| Compound | Symmetry | Functional | Result |
|---|---|---|---|
| ordered InI0.25Br0.75 | #65 | r2SCAN+rVV10 | electron effective mass along a 0.28 m0; effective electron mass in the b direction 0.29 m0; electron effective mass along c 0.32 m0 |
| PbCrSbO6 | #163 | r2SCAN+U | effective mass of electrons in the (001) plane 0.27 m0; electron effective mass along c 0.24 m0 |
| ordered Mg0.5Cd0.5Te0.5Se0.5 | #160 | r2SCAN+rVV10 | effective mass of electrons in the (001) plane 0.17 m0; electron effective mass along c 0.17 m0 |
| KAg2FeV2O8 | #147 | r2SCAN+U | effective mass of electrons in the (001) plane 3.6 m0; electron effective mass along c 47 m0 |
| CrI2Br | #12 | r2SCAN+U+rVV10 | electron effective mass at 4° from c* 1.1 m0; effective electron mass in the b direction 2.6 m0; me* at 4° from a 3.4 m0 |
| RbNdP4O12 | P21/c | r2SCAN | electron effective mass at 10° from c* 0.57 m0; effective electron mass in the b direction 0.60 m0; me* at 10° from a 0.63 m0 |
| NaMgUBr6 | P-31c | r2SCAN+U | effective mass of electrons in the (001) plane 2.8 m0; electron effective mass along c 40 m0 |
| SrCa7Mn5Ti3O24 | #8 | r2SCAN+U | electron effective mass along c 0.31 m0; effective electron mass in the b direction 1.8 m0; electron effective mass along a 1.8 m0 |
| Al2O3 | #13 | r2SCAN | me* at 27° from a 0.40 m0; electron effective mass perpendicular to that direction 0.41 m0 |
| LiLa2OsO6 | #14 | r2SCAN | electron effective mass at 23° from [101] 2.0 m0; effective electron mass in the b direction 3.9 m0; electron effective mass at 12° from [10−1] 4.8 m0 |
| Ca5Sb2P | #62 | r2SCAN+rVV10 | effective electron mass in the b direction 0.65 m0; electron effective mass along c 1.4 m0; electron effective mass along a 1.5 m0 |
| BaGdAgSeS2 | #63 | r2SCAN+rVV10 | electron effective mass along a 0.54 m0; electron effective mass along c 1.3 m0; effective electron mass in the b direction 1.5 m0 |